DFT (r2SCAN) run on CaMnF6 [C2/m, no. 12], (010) slab, 8.6 Å thick finished: ionization potential (IP) = 7.97 eV
hybrid DFT (HSE06) run on K2MnCl4Br2 [I4/mmm, no. 139], (101) slab, 22.6 Å thick finished: ionization potential (IP) = 7.28 eV